Calculated properties

(10-14) rhombohedral HfZrCN surface (R3m, No. 160), terminated by HfZrCN over HfZrCN; DFT (r2SCAN); work function Φ 2.7 eV
BaMnSb2 (I4/mmm), (001) surface, ending in Ba over Sb; r2SCAN+rVV10; work function Φ 2.8 eV
(110) cubic Ti4P3 surface (I-43d, No. 220), terminated by a half layer of P over TiP; DFT (r2SCAN); work function Φ 4.2 eV
(10-11) hexagonal Y5Pt3 surface (P63/mcm, No. 193), terminated by a half layer of Y over Pt; DFT (r2SCAN); work function Φ 3.1 eV
(010) monoclinic Cu2GeSe3 surface (Cc, No. 9), terminated by CuGeSe2 over CuGeSe2; DFT (r2SCAN); work function Φ 5.4 eV
(10-10) hexagonal InZr4N3 surface (P63/mmc, No. 194), terminated by In (out of InZr2N2) over 2 Zr (out of Zr4N2), 2 N (out of InZr2N2), InZr2 (out of InZr2N2), Zr2N2 (out of Zr4N2), Zr2N2 (out of InZr2N2) and InZr2N2; DFT (r2SCAN); work function Φ 3.1 eV
Zr2Au2In (P4/mbm), (110) surface, ending in 2 In over Zr; DFT (r2SCAN); work function Φ 4.5 eV
(011) orthorhombic LaAuGa surface (Imm2, No. 44), terminated by Au over La; DFT (r2SCAN); work function Φ 2.8 eV
(100) tetragonal Sc2CoAl8 surface (P4/mmm, No. 123), terminated by Sc2CoAl3 over 5 Al; DFT (r2SCAN); work function Φ 4.1 eV
Hf5Si3 (P63/mcm), (10-10) surface, ending in HfSi over Hf; DFT (r2SCAN); work function Φ 3.7 eV
(011) orthorhombic ordered Sr0.5Ca1.5Sn surface (Pmc21, No. 26), terminated by Sr over CaSn; DFT (r2SCAN); work function Φ 2.6 eV
laitakarite (Bi4Se3) (R-3m, No. 166), (0001) facet, terminated by Se over Bi; r2SCAN+rVV10; work function Φ 5.0 eV